{"compound": "thermal ALD of Rh on Rh(111) from Rh(acac)3, then Si2H6", "system": "doses: 10 Pa for 2 s then 100 Pa for 10 s, with 5 s purges, acac: acetylacetonate", "method": "a mean-field microkinetic model on RPBE//rev-vdW-DF2 (worse than guessing on published processes)", "remark": "this model missed its lab check; the model has no sink for the precursor's carbon, so any that stays limits growth; no growth of Rh, with solid RhSi favoured; that may be false, as this functional puts deposition too far uphill", "net Rh growth per cycle (100 °C) [atoms/nm²]": 0.00, "net Rh growth per cycle (200 °C) [atoms/nm²]": 0.00, "net Rh growth per cycle (300 °C) [atoms/nm²]": 0.00, "net Rh growth per cycle (400 °C) [atoms/nm²]": 0.00}